Computed values

Crystal  Symmetry  Case  Method  Remark  Result
low-cristobalite SiO2(101) (single-silanol coverage: 4.9 nm⁻²)  -  band of the Si-O stretch of O bonded to Hf and Si (mixed with the Hf-O stretch of O bonded to Hf and Si; one mode per cell) at the reacting site before the step O-HfI3* + H2S → O-HfI2(SH)* + HI (earlier: HfI4 binds at O-H and loses I as HI), cell area 1.6 nm²  PBEsol  such values missed their lab check in r2SCAN+rVV10  ω_harm 995 cm⁻¹
AlHf  Cmcm, orthorhombic  C at a vacancy of Al near Al on Hf's site  RPBE + defect scattering theory  not checked against measurements; another form has nearly the same energy  orientationally averaged specific residual resistivity (dilute limit) 57.5 μΩ cm per at.%